Calculated properties

HSE03 predicts that orthorhombic CoRh2Se2S2 [Imma] (remark: doubtful: it includes the strain energy of another functional's geometry) has an energy of mixing from CoRh2S4 and CoRh2Se4 in the Fd-3m structure of 8.346 meV/atom.
r2SCAN+rVV10 gives a (10-11)-oriented surface of rhombohedral Co2Sb3 [R-3c] (t_film = 7.9 Å) a surface energy of 1.42 J/m².
DFT (LDA) gives substitutional F on the O site in tetragonal CsK4CuO2Se [P4/mmm] (substituted fraction x = 1/8) (remark: doubtful: it includes the strain energy of another functional's geometry) a substitution energy of -0.31 eV.
DFT-PBEsol predicts that a (101)-oriented surface of tetragonal Sc3CuAl2 [P4/mmm] (t_film = 15.3 Å) has a work function of 3.71 eV.